Computed values

Crystal  Space group  System  Theory  Remark  Result
Ga2In4P5Sb  C2  -  r²SCAN  -  average bond length from P to its 4 closest atoms 2.510 Å; average bond length from Sb to its 4 closest atoms 2.708 Å
As3La8PtTe4  R-3m  -  r²SCAN  -  unit cell dimension a 8.895 Å; c lattice constant 22.32 Å
AsGa4NP2(11-20) surface  P3m1  3.7 Å film  r²SCAN  doubtful: the reference from which the result counts may be unsound  surface energy per unit area 0.35 J m⁻²
Cd4SnSe5  I4/mmm  (100) surface, 6.0 Å film  r²SCAN+rVV10  -  surface energy per unit area 0.79 J m⁻²
V-Mo compound V7Mo  R-3m  Fe-on-Mo substitution (Fe_Mo), 1 in 4  MS-PBEl  doubtful: it includes the strain energy of another functional's geometry  ΔE_sub -0.30 eV
Ga2N8Si3Zn3  Cmm2  neutral Zn-on-Ga antisite defect (ZnGa) (next to 2 N), 32-atom cell, from the pure elements  r²SCAN  doubtful  defect formation energy 1.31 eV
lanthanum hafnium titanium oxide La4Hf2TiO12  R-3  -  GGA-PBEsol  -  formation energy per atom -3.57 eV/atom
strontium silver fluoride SrAg6F8  R-3  Cl-on-F substitution (ClF) (7-fold site), 1 in 24  SevenNet-l3i5 (machine-learned potential)  -  ΔE_sub 1.22 eV
NaCl-type AmP  -  -  PBEsol+D4  -  DOS within ~0.2 eV of EF 1.564 states/eV per atom; avg. Fermi velocity vF 1.653 10⁵ m/s; spin polarization near the Fermi level 97.26 %; highest spin moment of any atom 5.688 Bohr magnetons
zirconium niobium carbide Zr3NbC4  Cmmm  Mn-on-Zr substitution (MnZr) (site 1 of 2), 1 in 12  r²SCAN  -  ΔE_sub 3.90 eV
I2Mg2Se  P-3m1  -  r²SCAN+D3(BJ)  -  calculated band gap 3.08 eV
potassium mercury phosphide K4HgP2  R-3m  (11-20) surface, 14.0 Å film  GGA-PBEsol  -  surface energy per unit area 0.31 J m⁻²
CaF12Sb2  P-1  atomically thin sheet, 1 layer  HSE06+D3  -  average nearest-neighbor distance 1.920 Å; thickness excluding van der Waals radii 7.614 Å; unit cell dimension a 5.302 Å; unit cell dimension b 5.768 Å
delafossite AgInO2  R-3m  Se substituting for In, 1 in 7  vdW-DF3-opt2  doubtful: it includes the strain energy of another functional's geometry  ΔE_sub 4.06 eV
tin germanide SnGe  P63/mmc  (0001) surface, 14.1 Å film, hydrogen-capped  r²SCAN  -  valence band maximum below the vacuum level 4.54 eV
BeS4Te3Zn6  Cm  neutral vacant Te site (VTe) (next to 2 Be and 2 Zn), 28-atom cell  r²SCAN  -  calculated largest energy gap near the Fermi level 1.310 eV; calculated electronic gap between occupied and empty levels 1.310 eV
strontium cobalt gold nitride Sr2CoAuN  P4/mmm  Ga-on-Au substitution (GaAu), 1 in 6  HSE  doubtful: it includes the strain energy of another functional's geometry  ΔE_sub 1.11 eV
manganese tungsten oxide MnWO4  P-1  neutral vacant W site (VW), 36-atom cell  r²SCAN  -  average outward relaxation of the first-neighbor shell around the defect 0.356 Å; maximum host-atom displacement 0.623 Å
Cl2H8MnN4  C2/m  -  r²SCAN  -  calculated largest energy gap near the Fermi level 2.946 eV; calculated electronic gap between occupied and empty levels 2.946 eV
Mn-Ni-Ga compound MnNi2Ga3  P4/mmm  (101) surface, 10.5 Å film  r²SCAN  -  DOS within ~0.2 eV of EF 0.491 states/eV per atom; spin polarization near the Fermi level 10.77 %; highest spin moment of any atom 3.930 Bohr magnetons
Hf5Zn  P4/mmm  (110) surface, 4.4 Å film  HSE03  -  E_vac − EF 4.10 eV
nickel silicide NiSi  P4/mmm  (101) surface, 10.1 Å film  r²SCAN  -  surface energy per unit area 0.65 J m⁻²
Ti-Co-Al compound Ti2Co3Al  Cmmm  Zr-on-Ti substitution (ZrTi), 1 in 8  MACE-MPA-0 (machine-learned potential)  -  ΔE_sub 0.55 eV
tantalum niobium phosphide TaNbP2  Pc  O-on-P substitution (OP) (next to 1 Nb and 5 Ta), 1 in 16  HSE  -  ΔE_sub 0.46 eV
hafnium titanium niobium nitride HfTiNbN3  P3m1  (11-20) surface, 9.3 Å film  r²SCAN  -  DOS within ~0.2 eV of EF 0.446 states/eV per atom
Mg-La-Pd compound Mg2LaPd  Cmcm  -  r²SCAN  -  DOS within ~0.4 eV of EF 0.541 states/eV per atom
Mn-Fe-Pt-Ni compound MnFe2PtNi12  I4/mmm  neutral interstitial N (N_i), 32-atom cell, from the pure elements  GGA-PBEsol  -  defect formation energy 0.20 eV
barium palladium germanide BaPdGe  P213  (001) surface, 6.7 Å film  r²SCAN  -  DOS within ~0.2 eV of EF 0.517 states/eV per atom
RuP3  P-1  Sn substituting for P (site 4 of 6), 1 in 36  r²SCAN  -  ΔE_sub 2.68 eV
magnesium zinc oxide MgZn2O3  P-3m1  (11-20) surface, 4.5 Å film  r²SCAN  -  surface energy per unit area 2.11 J m⁻²
copper mercury gallium selenide CuHg2GaSe4  I-42m  neutral vacant Cu site (VCu), 32-atom cell, from the pure elements  HSE  doubtful: it includes the strain energy of another functional's geometry  defect formation energy 1.38 eV
At2Cd  R-3m  atomically thin sheet, 2 layers  r²SCAN+rVV10  doubtful  electron band mass 0.17 m_e